Computed values

Formula  Method  Remark  Result
amorphous HfAlZrOxNy (Hf:Al:Zr = 67:28:5, O:N = 69:31)  r²SCAN+rVV10  a learned potential made the glass  mass density (ρ) 8.152 g/cm^3; Young's modulus E 176 GPa; avg. CN of cations 5.57; average bond length 2.065 Å; energy of formation ΔE_f -2.93 eV per atom
amorphous AlSiBOxNy (Al:Si:B = 54:28:18, O:N = 81:19)  r²SCAN with HSE06's shift  a learned potential made the glass  computed Tauc band gap 5.62 eV; n at 633 nm 1.676
amorphous In0.76Si0.24O1.62  r²SCAN with HSE06's shift  a learned potential made the glass  n at 633 nm 1.939
amorphous Ge38S16Te46  r²SCAN with HSE06's shift  a learned potential made the glass  n at 1550 nm 3.753
amorphous Al0.52Zr0.31Ta0.17O1.825  r²SCAN+rVV10  a learned potential made the glass  mass density (ρ) 5.071 g/cm^3; Young's modulus E 134 GPa; avg. CN of cations 5.41; average bond length 1.964 Å; energy of formation ΔE_f -3.32 eV per atom
amorphous Ge50Sb11Se39  r²SCAN+rVV10  a learned potential made the glass  mass density (ρ) 5.042 g/cm^3; Young's modulus E 37.4 GPa; average coordination number 3.15; average bond length 2.523 Å; energy of formation ΔE_f -0.0515 eV per atom
amorphous As30Ge11Te59  r²SCAN with HSE06's shift  a learned potential made the glass  n at 1550 nm 4.244
amorphous As27In8Se65  r²SCAN+rVV10  a learned potential made the glass  mass density (ρ) 4.615 g/cm^3; Young's modulus E 17.2 GPa; average coordination number 2.59; average bond length 2.492 Å; energy of formation ΔE_f -0.122 eV per atom
amorphous Hf0.67Si0.14Ba0.13Al0.06O1.84  r²SCAN with HSE06's shift  a learned potential made the glass  computed Tauc band gap 5.68 eV; n at 633 nm 1.926
amorphous As14Ga18Ge25Se43  r²SCAN+rVV10  a learned potential made the glass  mass density (ρ) 4.859 g/cm^3; Young's modulus E 38.2 GPa; average coordination number 3.18; average bond length 2.467 Å; energy of formation ΔE_f -0.264 eV per atom
amorphous B0.44Ge0.36Si0.2O1.78  r2SCAN  a learned potential made the glass  static relative permittivity 4.34
amorphous Ge34As26Se40  r2SCAN  a learned potential made the glass  static relative permittivity 15.8
amorphous Si62C23N10B5 at 2.664 g/cm³  r²SCAN+rVV10  a learned potential made the glass  Young's modulus E 185 GPa; average bond length 2.031 Å; energy of formation ΔE_f 0.0580 eV per atom; p -2.3 GPa
amorphous Si0.64B0.24Al0.07Ti0.05O1.845  r²SCAN+rVV10  a learned potential made the glass  mass density (ρ) 2.228 g/cm^3; Young's modulus E 56.8 GPa; avg. CN of cations 3.78; average bond length 1.589 Å; energy of formation ΔE_f -2.90 eV per atom
amorphous As27S31Se42  r²SCAN with HSE06's shift  a learned potential made the glass  n at 1550 nm 2.611
amorphous Al59La41 oxide  r2SCAN  a learned potential made the glass  static relative permittivity 13.8